{"formula": "vacant O site near the boundary between a nitrided SiO₂ film and the polar faces of the 4H polytype of SiC", "case": "3.0 Å into the amorphous SiO2 from interface 1, the Si face, (0001), of 4H-SiC against nitrided SiO2, at a site bonded to 2 Si", "xc": "HSE06", "remark": "one site in one model; a lower state of another sort isn't counted; this method missed its lab check", "transition level above valence band of 4H-SiC (+2/0) [eV]": 0.84, "transition level below conduction band of 4H-SiC (+2/0) [eV]": 2.30, "transition level above valence band of amorphous SiO2 (+2/0) [eV]": 3.37, "transition level below conduction band of amorphous SiO2 (+2/0) [eV]": 4.10}